Simulation summary

1. free-standing (101) slab of tetragonal (P42/nmc) Hf0.5Zr0.5O2 with 6 cation layers, hkl in the 3.6 × 3.6 × 5.2 Å setting, alternating-plane Hf/Zr ordering, unpassivated, 2 Dy-substituted Hf sites and 1 O vacancy per 45 Å² cell, dopants in the first cation layer from the surface: r²SCAN+rVV10 (remark: not checked against measurements; the doped film is only metastable) ECN_av(Dy) 6.5, average length of the bonds formed by dysprosium 2.337 Å, average net Bader charge per Dy atom 2.14 e, minimum distance between dysprosium atoms 3.51 Å, shortest Dy–V_O distance 4.06 Å, average change in bond vectors far from the dopants 0.02 Å